Computed values

The Cl_{O}–Y_{Zr} center in monoclinic ZrO2 [P2_1/c, no. 14] (charge +1, spin 1/2, on the O site with 3 Zr at a mean 2.09 Å, about C1 symmetry, nucleus: Zr with 6 O at 2.02 to 2.30 Å and 1 Cl at 2.47 Å, 2.3 Å from the atom with the most spin) was studied in HSE06 hybrid DFT (remark: this charge is never the stable one; the isotropic part is numerically unsure by about 3 MHz; the isotropic part lacks core polarization), where its principal ⁹¹Zr hyperfine value (smallest in size) equals 7.11 MHz, its principal ⁹¹Zr hyperfine value (middle in size) equals 8.01 MHz and its principal ⁹¹Zr hyperfine value (largest in size) equals 8.47 MHz.